DFT results

Calculations on a 2D sheet of FeCa2O3Br in No. 129 (2L) with r²SCAN+rVV10 (remark: not the ground state) yield a density of states N(E) averaged over approximately E_F ± 0.2 eV of 0.085 states/eV per atom, an electron spin polarization in an energy window around E_F of -24.85 % and a highest spin magnetic moment among all atomic sites of 3.754 μB.

With DFT-PBEsol, we obtain for a Hf_Ti center in Al2CuTi in No. 8 (1-in-9 replacement) a density of states N(E) averaged over approximately E_F ± 0.4 eV of 0.625 states/eV per atom.

With r²SCAN+SOC, we obtain for the (110) surface of MgMo4Ir5 in P4/mmm (7.8 Å film) a vacuum work function of 4.67 eV.

With DFT-PBEsol, we obtain for the (010) surface of SrCa5Se6 in C2/m (12.6 Å film) an electron affinity χ of 2.78 eV.

Calculations on a Co_Pt center in Pt2ScLa2 in No. 127 (1-in-12 replacement) with DFT-HSE06 yield a substitution energy E_sub of 3.23 eV.

With DFT (LDA), we obtain for a Mn_Ir center in Rh3IrCa2 in No. 166 (1-in-4 replacement) a density of states N(E) averaged over approximately E_F ± 0.4 eV of 1.001 states/eV per atom, an electron spin polarization in an energy window around E_F of 0.40 %, a total spin moment per cell of 4.584 μB and a highest spin magnetic moment among all atomic sites of 3.405 μB.

With r²SCAN+rVV10, we obtain for the (110) surface of L10 NiFe in P4/mmm (5.2 Å film) a magnetic moment per atom of 1.83 μB per atom.

With DFT-HSE06, we obtain for a neutral V_O center (next to 5 Cd and 1 Zn) in ZnCd3O4 in No. 65 (32-atom host supercell, chemical potentials taken from the elemental phases) (remark: doubtful: it includes the strain energy of another functional's geometry) a ΔE_f of 3.02 eV.

With HISS, we obtain for a 2D sheet of GaS2 in No. 2 (3L) an electron affinity χ of 3.46 eV.

Calculations on a Si_Ge center (next to 6 Pd and 3 Sc) in PdScGe in No. 157 (1-in-9 replacement) with DFT-r2SCAN yield a lattice parameter a of 6.719 Å, a c-axis lattice parameter of 3.921 Å, an avg. dopant–NN distance (9 neighbors) of 2.615 Å and a per-atom volume change ΔV/V_0 of -0.592 %.

With r²SCAN+SOC, we obtain for a Zr_Hf center (11-fold site) in Hf2Ge in No. 189 (1-in-18 replacement) (remark: doubtful: it includes the strain energy of another functional's geometry) a substitution energy E_sub of -0.29 eV.

With HSE12s, we obtain for Cu2Ag3 in No. 139 a computed bandgap energy of 0.00 eV.